Sc6As3SeS2 (space group C2/m), neutral Sc vacancy (next to 3 As and 3 S), 36-atom cell, from the pure elements
functional: r2SCAN+SOC
remark: doubtful: it includes the strain energy of another functional's geometry
E_f: 2.3 eV

RbYTl2Cl6 (space group R3, no. 146), neutral Cu interstitial (Cu_i), 30-atom supercell, elemental reference states
functional: DFT-r2SCAN
remark: doubtful: it includes the strain energy of another functional's geometry
E_f: 2.6 eV

InGa6Sb7 (space group P1, no. 1), neutral missing Sb atom (V_Sb) (site 1 of 7), 28-atom supercell, elemental reference states
functional: DFT-r2SCAN
E_f: 2.9 eV

Ta2Mo (space group I4/mmm, no. 139), neutral H interstitial (H_i), supercell size: 27 atoms, chemical potential limit: Ta-rich
functional: DFT-r2SCAN
E_f: -0.4 eV

ordered MoSe0.5Te1.5, neutral missing Te atom (V_Te) (site 2 of 3) in a sheet, 36-atom supercell, elemental reference states
functional: DFT-r2SCAN
remark: doubtful
E_f: 1.6 eV

SnSi3 (space group P-4m2), neutral Si vacancy (site 3 of 5), 24-atom cell, Sn-rich
functional: BLYP
remark: doubtful: it includes the strain energy of another functional's geometry
E_f: 1.8 eV

Ca2AuO2Br (space group R-3m, no. 166), neutral H interstitial (H_i), 24-atom supercell, elemental reference states
functional: DFT-PBEsol
E_f: 0.9 eV

TiRhPdGa (space group I-4m2, no. 119), neutral missing Ga atom (V_Ga), 32-atom supercell, elemental reference states
functional: PET-MAD-S 1.6 (machine-learned potential)
E_f: 2.2 eV

Rb2Ba3Cu2Sb2S10 (space group C2/m), neutral Sb-on-S antisite (next to 1 Cu and 1 S), 38-atom cell, from the pure elements
functional: DFT-r2SCAN
E_f: 1.8 eV

KCd2F5 (space group Immm), neutral H interstitial, 32-atom cell, from the pure elements
functional: r2SCAN+rVV10
E_f: 1.6 eV

La9ScSn2 (space group P4/mmm, no. 123), neutral H interstitial (H_i), 24-atom supercell, elemental reference states
functional: DFT-HSE06
remark: doubtful: it includes the strain energy of another functional's geometry
E_f: -0.9 eV

Nb3Fe7CoAl (space group P3m1, no. 156), neutral missing Fe atom (V_Fe) (next to 1 Co and 5 Fe), 36-atom supercell, elemental reference states
functional: r2SCAN+rVV10
remark: not the ground state; doubtful: it includes the strain energy of another functional's geometry
E_f: 2.4 eV

AgCu2Al5 (space group Cm, no. 8), neutral missing Cu atom (V_Cu) (next to 2 Ag, 5 Al and 5 Cu), 24-atom supercell, elemental reference states
functional: PET-OMAD-S (machine-learned potential)
E_f: 0.8 eV

pinchite (Hg5O4Cl2), neutral missing Hg atom (V_Hg) (site 1 of 3), 44-atom supercell, elemental reference states
functional: DFT (LDA)
remark: doubtful: it includes the strain energy of another functional's geometry
E_f: 3.4 eV

WRh6Sn (space group P4/mmm), neutral W vacancy, 32-atom cell, from the pure elements
functional: DFT-PBEsol
E_f: 4.2 eV

CsPbIrH6 (space group P3m1), neutral Pb vacancy, 72-atom cell, from the pure elements
functional: DFT-PBEsol
E_f: 1.7 eV